Computed values

Q: What does PBE+D3(BJ) give for a sheet of PbSnI4 (space group P2/m) (1 layer)?
A: The electron affinity (EA) is 3.75 eV.

Task: estimate the PBEsol result for the neutral point defect V_F (6-fold site) in dipotassium manganese tetrafluoride (space group No. 139) (28 atoms per supercell).
Answer: mean outward NN displacement Δr around the defect -0.162 angstrom and maximum host-atom displacement 0.189 angstrom

Q: What does LDA give for the neutral point defect V_B in boron monophosphide (space group No. 119) (32-atom supercell at +1.6% equibiaxial strain parallel to (001), P-rich growth conditions) (remark: doubtful: it includes the strain energy of another functional's geometry)?
A: The ΔE_f is 3.10 eV.

Task: estimate the LDA result for the point defect Sb_Nb in NbVN2 (space group No. 25) (with 25% antimony) (remark: doubtful: the average over energy may be far from the value at the Fermi level itself, and can even change the other way).
Answer: density of states within about 0.4 eV of the Fermi energy 0.240 states/eV per atom

Q: What does PBEsol give for a slab model of the (001) surface of aluminium arsenide (thickness ~8 Å, In replacing the outermost Al atoms)?
A: The computed E_gap is 0.00 eV.

Q: What does PBEsol give for a slab model of the (0001) surface of Rh3Si2 (thickness ~10 Å, Ni replacing the outermost Rh atoms)?
A: The density of states within about 0.2 eV of the Fermi energy is 0.267 states/eV per atom.

Q: What does SCAN give for the point defect O_N (site 2 of 4) in α-trisilicon tetranitride (1 out of 16)?
A: The total spin moment per cell is 0.945 μ_B and the maximum site-projected spin moment is 0.089 μ_B.

Task: estimate the PBEsol result for the (100) surface of Si3GeSn2 (space group Imm2) (8.2 Å film, hydrogen-capped).
Answer: electron affinity (EA) 3.69 eV

Task: estimate the PBE result for a 2D sheet of In3Ga3Se4Te2.
Answer: electron affinity (EA) 4.09 eV

Task: estimate the PBE+D3(BJ) result for a 2D sheet of InSb3Te6 (space group No. 8) (thickness of 2 layers).
Answer: energy of cleavage 0.48 J m⁻²

Q: What does PBEsol give for the (110) surface of chalcopyrite CuGaSe2 (space group I-42d) (5.9 Å film)?
A: The E_vac − E_VBM is 5.33 eV.

Q: What does rev-vdW-DF2 give for a 2D sheet of rhombohedral graphite (carbon) (thickness of 3 layers)?
A: The energy of cleavage is 0.40 J m⁻².

Q: What does PET-OMat-S (machine-learned potential) give for the (001) surface of cobalt sulfoantimonide (space group No. 198) (slab thickness = 8.8 Å)?
A: The surface formation energy is 0.77 J m⁻².

Q: What does PBEsol give for the (100) surface of Cd3SSe2 (space group No. 44) (slab thickness = 8.6 Å)?
A: The electron affinity (EA) is 4.39 eV.

Q: What does HSE06 give for the (11-20) surface of delafossite LaCuO2 (space group No. 166) (slab thickness = 5.8 Å)?
A: The E_vac − E_VBM is 4.30 eV.

Q: What does PBE give for the (001) surface of caesium triiodide (space group No. 62) (slab thickness = 15.7 Å)?
A: The electron affinity (EA) is 4.14 eV.

Q: What does PBE give for 3C-carborundum (space group No. 216)?
A: The highest Γ-point phonon frequency of the simulation cell is 802.6 1/cm and the ΔH_mix from the Fd-3m end members C and Si is -271.6 meV per atom.

Task: estimate the r2SCAN+D3(BJ) result for the (100) surface of Ga2Al3P2As3 (space group No. 44) (slab thickness = 8.0 Å).
Answer: E_vac − E_VBM 5.65 eV

Q: What does PBE+D3(BJ) give for ScBiSb2Te6 (space group No. 6)?
A: The unit-cell parameter a is 7.409 angstrom, the cell length b is 4.236 angstrom, the c-axis lattice parameter is 10.33 angstrom, the crystal density is 6.671 g/cm^3, the average nearest-neighbor distance is 2.957 angstrom and the β angle of the conventional unit cell is 104.1 degrees.

Task: estimate the r2SCAN+D4 result for the point defect Na_Mg in Mg2ZnO3 (space group No. 164) (1 out of 8).
Answer: computed largest spacing between adjacent energy levels near the Fermi level 3.763 eV and computed energy gap between occupied and unoccupied states 0.000 eV

Task: estimate the PBEsol result for a neutral F vacancy in AgHF2 (space group R-3m) (52-atom cell, from the pure elements) (remark: doubtful: it includes the strain energy of another functional's geometry).
Answer: ΔE_f 4.58 eV

Q: What does SevenNet-0 (machine-learned potential) give for SnSiO4 (space group P-421m)?
A: The volume per atom is 10.2 Å³ per atom.

Task: estimate the PBEsol result for the (11-20) surface of ordered PbS0.5Se0.5 (space group No. 166) (slab thickness = 4.2 Å).
Answer: E_vac − E_VBM 4.82 eV

Task: estimate the PET-MAD-S 1.6 (machine-learned potential) result for ordered Ge1.5Si1.5N4 (space group No. 44).
Answer: volume per atom 9.0 Å³ per atom

Q: What does PBEsol give for the point defect N_O (next to 1 Ti and 2 Zr) in ordered Zr0.5Ti0.5O2 (space group No. 26) (1 out of 16)?
A: The energy of substitution is 5.61 eV.

Q: What does r2SCAN give for the neutral point defect Ta_Sn in TaSnS4 (space group No. 10) (24 atoms per supercell)?
A: The density of states within about 0.4 eV of the Fermi energy is 0.293 states/eV per atom.

Q: What does RPBE give for the (010) surface of OsPtO4 (space group No. 65) (slab thickness = 6.4 Å)?
A: The surface formation energy is 0.50 J m⁻².

Task: estimate the PBEsol result for the (11-20) surface of ScBC (space group No. 194) (slab thickness = 4.4 Å).
Answer: surface formation energy 2.52 J m⁻²

Task: estimate the r2SCAN result for the neutral point defect P_Mo in NiMoP2 (space group No. 194) (32 atoms per supercell).
Answer: density of states within about 0.4 eV of the Fermi energy 0.349 states/eV per atom

Task: estimate the PBEsol result for L10 FeNi.
Answer: crystal density 8.840 g/cm^3, average nearest-neighbor distance 2.468 angstrom, average nearest-neighbor distance around Fe (CN = 12) 2.478 angstrom and average nearest-neighbor distance around Ni (CN = 12) 2.478 angstrom
When FeNi (tetrataenite, P4/mmm) is measured, the density is 8.275 g/cm³ (calculated from cell).

Q: What does LDA give for K2PdBrCl3 (space group No. 38) (remark: doubtful)?
A: The directional harmonic mean hole mass ⟨1/m_h*⟩⁻¹ is 3.236 m₀.

Q: What does PET-OMat-S (machine-learned potential) give for La2FeO2S2 (space group C2/m)?
A: The B_0 is 84 GPa.